DFT results

| formula | space group | case | method | remark | result |
|---|---|---|---|---|---|
| RuAl2 | Fddd | O substituting for Al, 1 in 16 | HSE06 | doubtful: it includes the strain energy of another functional's geometry | ΔE_sub 2.48 eV |
| TaNbWMo | P4mm | (110) surface, 9.0 Å film | r²SCAN+SOC | doubtful: it includes the strain energy of another functional's geometry | surface energy per unit area 2.89 J m-2 |